First-principles data

compound & space group & system & method & remark & result \\
\hline
LaRu$_{2}$B$_{2}$ & Fddd & - & DFT (r2SCAN) & - & γ (most stable face and termination) 1.16 J m⁻²; Φ (lowest-energy face, lowest-energy termination) 2.34 eV \\
La$_{2}$PtGe(100) slab & P2$_{1}$/m & - & DFT (r2SCAN) & - & surface energy γ 0.70 J m⁻² \\
Fr2SrF4 & Pbam & - & r2SCAN+rVV10 & - & density 5.94 g/cm^3; energy relative to competing phases 52 meV atom⁻¹ \\
FeCo$_{8}$ & P$\bar{3}$1m & - & DFT (r2SCAN) & - & average volume per atom 10.9 Å³/atom \\
PbRh$_{4}$O$_{8}$ & R$\bar{3}$m & - & DFT (r2SCAN) & - & density 6.63 g/cm^3; energy relative to competing phases 97 meV atom⁻¹; cohesion energy 4.55 eV/atom; DOS(E$_{F}$) 0.37 per eV per atom \\
Co6Ir4Zn2Ga7Al & C2/m & (111) surface & DFT (PBEsol) & - & surface energy γ 2.23 J m⁻² \\
Sc$_{12}$Co$_{6}$Pb & Im$\bar{3}$ & elements: metals & DFT (r2SCAN) & another defect is cheaper & formation energy of the most stable exchange antisite pair 2.63 eV \\
AuGe$_{6}$P$_{6}$ & C2/m & - & DFT (r2SCAN) & - & net magnetization 0.00 μ_B/atom \\